Simulation summary

| compound | symmetry | system | method | remark | result |
|---|---|---|---|---|---|
| Ti2S4Br3Cl | P1 | - | MS0 | doubtful: it includes the strain energy of another functional's geometry | E_f -1.1 eV per atom |
| ZrAg5Ga | P4/mmm | constrained to the ZrPd5Ga lattice | DFT (PBEsol) | - | density of states within about 0.2 eV of the Fermi energy 0.892 states/eV per atom |
| Cr2Ru3Ir3 | Fmmm | - | DFT (PBEsol) | - | bulk modulus K 333 GPa |
| Au2CuIn2Sn | R3m | - | DFT (PBEsol) | - | cell volume per atom 22 Å³ per atom |
| Cd3SnSe4 | I-42m | +2% [100] uniaxial strain, lateral dimensions fixed | mBEEF | - | energy difference ΔE with respect to the unstrained lattice 1.275 meV atom⁻¹; uniaxial stress (tension positive) 1.022 GPa |
| Y5InN6 | P2/m | +2.4% biaxial strain in the (010) plane, other dimensions held | PET-OMat-S (machine-learned potential) | - | energy difference ΔE with respect to the unstrained lattice 17.85 meV atom⁻¹; avg. in-plane stress (+ = tension) 7.935 GPa |
| Pd2Au7 | P-31m | - | DFT-LDA | - | E_f 0.0 eV per atom |
| Hf2ZrGa3 | Cmmm | - | DFT-LDA | - | density of states within about 0.2 eV of the Fermi energy 0.667 states/eV per atom |
| NbAuAl | P63/mmc | - | HSE12 | without LO-TO splitting | highest phonon wavenumber at q = 0 (without LO–TO splitting) 335 cm-1 |
| T-yttrium orthoniobate | - | - | HSE06+BSE | - | ground-state direct-exciton binding energy 0.951 eV; lowest bright exciton energy 4.891 eV; n(589 nm) with excitonic effects 2.203 |
| W2B | I4/mcm | +1.5% biaxial strain in the (110) plane | OFR2 | - | density of states within about 0.2 eV of the Fermi energy 0.556 states/eV per atom; energy difference ΔE with respect to the unstrained lattice 9.807 meV atom⁻¹; avg. in-plane stress (+ = tension) 8.833 GPa |
| CdZnSeTe | R3m | - | mBEEF | - | E_f -0.5 eV per atom |
| BaAlGeF | P4/nmm | - | SG4 | - | min. optical phonon freq. at Γ (imag. as negative) 75.27 cm-1 |
| Al3Pt | Pm-3m | - | DFT (PBEsol) | - | density of states within about 0.2 eV of the Fermi energy 0.437 states/eV per atom; ⟨vF⟩ 6.768 10⁵ m/s |
| CdHg3ZnS5 | R3m | - | DFT (PBEsol) | - | Hill shear modulus 17.85 GPa; Young's modulus (Voigt–Reuss–Hill average) 48.91 GPa; C11 88.66 GPa; C12 48.37 GPa; C13 46.42 GPa; C33 105.6 GPa |
| HRhS2 | Pmn21 | -2% equibiaxial strain in (010) | r2SCAN+D3(BJ) | without LO-TO splitting | highest phonon wavenumber at q = 0 (without LO–TO splitting) 2607 cm-1 |
| NaTlFe2S4 | Cm | - | DFT (PBEsol) | not the ground state; doubtful | density of states within about 0.4 eV of the Fermi energy 0.695 states/eV per atom; maximum zone-centre phonon frequency ω_max of the modelled cell 451.1 cm-1 |
| V4SiS8 | F-43m | - | HSE06 hybrid DFT | - | net magnetization 0.3 μ_B/atom |
| HgPb3STe3 | R3m | - | OFR2 | - | E_f -0.2 eV per atom |
| Cs2Li2SSe | P4mm | - | DFT (PBEsol) | - | birefringence Δn (ne − no) -0.067 |
| Ga2TaAsO8 | Cmmm | -3.6% biaxial strain in the (010) plane, other dimensions held | r2SCAN meta-GGA | - | energy difference ΔE with respect to the unstrained lattice 63.91 meV atom⁻¹; avg. in-plane stress (+ = tension) -30.58 GPa |
| Sr2LuAsO6 | Fm-3m | - | mBEEF | - | reciprocal of the direction-averaged inverse hole effective mass 1.505 m_e |
| LuInB2O6 | R-3 | constrained to the LuGaB2O6 lattice | HSEsol | - | computed band gap 6.4 eV |
| HfZr2Pt3Sn3 | Amm2 | - | r2SCAN+rVV10 | - | density of states within about 0.2 eV of the Fermi energy 0.485 states/eV per atom |
| Y6WO12 | R-3 | +2.4% [0001] uniaxial strain | DD-RSH-CAM | - | computed minimum direct band gap 6.130 eV |
| Be3Hg2ZnS6 | P3m1 | -3.6% biaxial strain in the (0001) plane | DFT (PBEsol) | without LO-TO splitting | highest phonon wavenumber at q = 0 (without LO–TO splitting) 649 cm-1 |
| MnAl5 | Amm2 | - | DFT (PBEsol) | - | cell volume per atom 14 Å³ per atom |
| Ba2Ag | I4/mcm | on the lattice of Ca2Ag | r2SCAN meta-GGA | - | density of states within about 0.2 eV of the Fermi energy 0.893 states/eV per atom; direction-averaged Drude plasma frequency 3.611 eV; ħω_p,ab 3.640 eV; ħω_p,c 3.551 eV; product of resistivity and electron mean free path, averaged over directions 17.18 10⁻¹⁶ Ω m²; basal-plane ρλ 17.35 10⁻¹⁶ Ω m² |
| MgCdZn4Te6 | Pmm2 | - | DFT (PBEsol) | doubtful | mean high-frequency relative permittivity 8.370; Tr(κL)/3 at 300 K 6.563 W/mK; Tr(κL)/3 at 300 K with zero isotopic mass variance 6.727 W/mK; orientationally averaged refractive index in the long-wavelength limit 2.893 |
| BaCoRhGe2 | I-4m2 | - | SevenNet-l3i5 (machine-learned potential) | - | min. optical phonon freq. at Γ (imag. as negative) 80.42 cm-1 |
| InAl3N2As2 | P3m1 | - | PET-MAD-S 1.6 (machine-learned potential) | - | bulk modulus K 98 GPa |
| BiSbTe2S | P2/m | - | DFT-LDA | - | Bi2Te2S–Sb2Te2S mixing energy (R-3m endmembers as reference) 2.467 meV atom⁻¹; maximum zone-centre phonon frequency ω_max of the modelled cell 205.8 cm-1 |